r2SCAN+rVV10 gives RbAcS2 (R-3m) a lowest hole effective mass in any crystal direction of 1.99 m₀, an effective hole mass mh* along the direction of largest mass of 4.94 m₀, an abs(Ev↑ − Ev↓) of 0.00 eV and a splitting between the top two valence bands at the VBM of 0.00 eV.